formula, space group, theory, alloy formation enthalpy from the C2/m parent compounds K2Ag4S3 and Na2Ag4S3 [meV per atom]
KNaAg4S3, Cm, PBEsol, 8.87